DFT results

Compound	Symmetry	Method	ΔE_f [eV atom⁻¹]
CuMnTe2	I-42d	DFT (r2SCAN)	-0.30